According to r2SCAN, CmSb3O9 (Cmcm) has a calculated direct gap Eg^dir of 2.26 eV.

At the r2SCAN level, Y3PtAl5 (P-62m) shows a bulk modulus B of 92 GPa.

According to HSE06, ZnFeI4 (I-4) has a calculated direct gap Eg^dir of 3.19 eV and a calculated band gap with SOC of 2.96 eV.

At the r2SCAN level, Mg2Pt3Sb (R-3m) shows a volume per atom of 18.1 Å^3/atom.

According to r2SCAN, LaCeY2N4 (P2/m) has an orbital-resolved DOS at EF for La 5d (eV⁻¹ per La atom) of 0.20, an orbital-resolved DOS at EF for La 4f (eV⁻¹ per La atom) of 0.029, an orbital-resolved DOS at EF for Ce 5d (eV⁻¹ per Ce atom) of 0.18, an orbital-resolved DOS at EF for Ce 4f (eV⁻¹ per Ce atom) of 2.30, an orbital-resolved DOS at EF for Y 4d (eV⁻¹ per Y atom) of 0.15 and an orbital-resolved DOS at EF for N 2p (eV⁻¹ per N atom) of 0.036.

According to r2SCAN, KMgIrH6 (P312) has a cohesion energy calculated with SO coupling of 2.99 eV/atom.

At the r2SCAN level, Sc2MgRh (Immm) shows an imaginary part of the interband dielectric function at 0.5 eV of 46, an imaginary part of the interband dielectric function at 0.75 eV of 35, an imaginary part of the interband dielectric function at 1 eV of 29, an imaginary part of the interband dielectric function at 1.25 eV of 27, an imaginary part of the interband dielectric function at 1.5 eV of 21 and an imaginary part of the interband dielectric function at 2 eV of 23.

According to r2SCAN, SmPdSn (Pnma) has an ωp of 3.49 eV, an rms electron group velocity at EF of 4.48 ×10⁵ m/s, a resistivity–mean free path product (ρλ) of 19.4 ×10⁻¹⁶ Ω m², a minimum plasma frequency of 3.15 eV, a Drude plasma energy (maximum over directions) of 4.01 eV and a product of resistivity and electron mean free path along the most favourable axis of 14.0 ×10⁻¹⁶ Ω m².

According to r2SCAN, Na2IrH2F8 (C2/m) has a nearest-neighbour H–F distance of 0.96 Å, a nearest-neighbour Ir–F distance of 1.92 Å and a nearest-neighbour Na–F distance of 2.35 Å.

According to r2SCAN, LaYCu3 (Cmcm) has a bulk modulus B of 71 GPa.

According to r2SCAN, Mg3RhCu2 (P4/mmm) has a single-crystal elastic constant C11 of 131 GPa, a single-crystal elastic constant C12 of 70.0 GPa, a single-crystal elastic constant C13 of 73.0 GPa, a single-crystal elastic constant C33 of 109 GPa, a single-crystal elastic constant C44 of 69.0 GPa and a single-crystal elastic constant C66 of 73.7 GPa.

According to r2SCAN shifted to the HSE06 gap+SOC, Cs2YbBrCl3 (I4mm) has a long-wavelength refractive index of 1.67, an ion-clamped dielectric constant of 2.80, a refractive index at 589 nm of 1.73, a zero-frequency electronic birefringence Δn(0) of 0.020, a refractive-index anisotropy at 589 nm of 0.044 and a direct absorption edge (α = 1 μm⁻¹) of 2.64 eV.

According to r2SCAN+SOC, Y5O4(SeO3)2Br3 (C2/m) has a spin-orbit-induced spin splitting in the valence band of 0.00 meV, a valence-band spin-splitting coefficient α of 0.00 eV Å, a magnitude of the conduction-band spin splitting of 0.00 meV and a spin-splitting parameter α of the conduction band of 0.00 eV Å.

At the r2SCAN level, Zr2NbCu (P4/mmm) shows an imaginary part of the interband dielectric function at 3 eV of 14 and an imaginary part of the interband dielectric function at 5 eV of 12.

At the r2SCAN+rVV10 level, Ba4AuAsO (Cmcm) shows a net spin moment of 0.00 Bohr magnetons per atom.

At the r2SCAN level, SrHfPd2 (P4/mmm) shows a bulk modulus B of 82 GPa.